According to DFT-r2SCAN, monoclinic Ca₂ZrTiO₆ (space group P2₁/c) has a static k value of 60.7. According to DFT-r2SCAN, trigonal Tm₂O₂S (space group P-3m1) has a static k value of 12.8.